DFT results

crystal, case, method, Y–S interatomic distance [Å]
gaseous YS⁺, "singlet, cation of: yttrium monosulfide", ωB97X-D3(BJ), 2.196